DFT results

CaLuMg2Ni8 (R3m) was studied in DFT (r2SCAN), where its formation energy per atom equals -0.3 eV per atom.
MgSiN2 (R-3m) was studied in DFT (r2SCAN), where its formation energy per atom equals -1.1 eV per atom.
Within r2SCAN+U+rVV10, K2AgFeCl6 (P21/c) is found to have a formation energy per atom of -1.5 eV per atom.
tavorite LiMg(SO4)F was studied in DFT (r2SCAN), where its formation energy per atom equals -2.4 eV per atom.